First-principles data

| formula | system | theory | remark | result |
|---|---|---|---|---|
| gaseous ReMe3 | name: trimethylrhenium | r²SCAN-D4//ωB97X-D3(BJ) | the singlet is spin-contaminated, so the true gap is probably about twice this | ΔE$_{elec}$(singlet − triplet) 0.38 eV |
| gas-phase dissociation SiMe(OH) → SiMe + OH | - | ωB97M-V//ωB97X-D3(BJ) | not checked against measurements | BDE(0 K) 5.30 eV |
| CoCp(CO)2 adsorbed on α-quartz SiO2(0001) with 9.7 geminal silanols per nm² | intact molecule, surface coverage 0.70 nm^-2 | r²SCAN+rVV10 | - | adsorbate net charge from Bader analysis 0.01 e; adsorption-induced vacuum level shift -0.38 eV |
| Ta_W in free-standing monolayer 2H-WS$_{2}$ | - | hybrid DFT (HSE06) | such sites, shapes and spins missed their lab check | total magnetic moment (spin only) in charge state +1 0.0 μB; shortest Ta–S interatomic distance at charge +1 2.41 Å; Bader charge on Ta (q = +1) 1.87 e; total magnetic moment (spin only) in charge state 0 1 μB; shortest Ta–S interatomic distance at charge 0 2.42 Å; Bader charge on Ta (q = 0) 1.87 e |